Simulation summary

Within r2SCAN+rVV10, antiperovskite La3InN (Pm-3m) is found to have a density of 6.76 g/cm³, an energy above competing phases of -75 meV/atom, a cohesive energy of 5.09 eV/atom and a states at Fermi level of 0.44 per eV per atom. In experiments on it, the density is 6.821 g/cm³ (cubic, calculated from X-ray lattice parameter). CsRbBr5Cl (P21) was studied in r2SCAN+rVV10, where its volume equals 36.5 Å³/atom. AlInTe$_3$ (P6$_1$) was studied in HSE06, where its calculated band gap equals 1.58 eV. lutetium borate (C2/m) was studied in r2SCAN, of the electrons alone, at long wavelengths, where its refractive index equals 1.740 and its birefringence equals 0.085. GaSrN (P4/nmm) was studied in r2SCAN, where its width of the clear window above the lowest plasmon equals 0.00 eV, its width of the hyperbolic range of photon energy equals 0.31 eV, its chroma C* equals 17, its lightness L* equals 59, its redness a* equals 11 and its yellowness b* equals 12. Ga$_9$As$_7$S$_2$Cl$_2$ (Imm2) was studied in vdW-DF3-opt2, where its exfoliation energy equals 13.0 meV/Å². Within r2SCAN, RuSc$_6$Te$_2$ (P-62m) is found to have a formation energy of -0.79 eV/atom. Within optB86b-vdW, InGeBr3 (R-3) is found to have a barrier to sliding of 13.88 meV/Å² and a barrier to sliding, at the harder gap if there are two of 13.88 meV/Å². Within HSE06, SiS2 (Pna21) is found to have a calculated least direct gap of 4.31 eV. brannerite-type magnesium metavanadate was studied in r2SCAN, of the electrons alone, at long wavelengths, where its birefringence equals 0.420 and its refractive index equals 2.219. Within r2SCAN, ordered Rb$_{0.5}$Li$_{0.5}$I$_{0.5}$Br$_{0.5}$ (Cmcm) is found to have a volume of 35.2 Å³/atom. LiBF4 (P21) was studied in r2SCAN (remark: without LO-TO splitting), where its highest zone-center phonon frequency equals 1157 cm-1. Li3Ge (R-3m) was studied in r2SCAN, for the best-conducting or the mean polarisation (remark: above a zero of ε1 at 1.58 eV that is too damped to count), where its energy of the lowest plasmon for the best-conducting or the mean polarisation equals 13.55 eV. Within r2SCAN+rVV10 with independent particles and HSE06's gap, where absorption reaches 1 per μm, magnesium tetraphosphide (P2$_1$/c) (remark: by direct transitions alone, 0.66 eV above the indirect gap) is found to have a photon energy at which absorption reaches 1 per μm of 1.82 eV. Within r2SCAN, HfCsF$_5$ (Amm2) is found to have a density of 5.34 g/cm³. Within scattering in proportion to the density of states in r2SCAN with spin-orbit coupling, kesterite-type CZTSe is found to have a Seebeck coefficient without doping at 600 K, with scattering in proportion to the density of states of -26 μV/K, a Seebeck coefficient with 10²⁰ electrons per cm³ at 600 K, with scattering in proportion to the density of states of 55 μV/K and a Seebeck coefficient with 10²⁰ holes per cm³ at 600 K, with scattering in proportion to the density of states of -163 μV/K.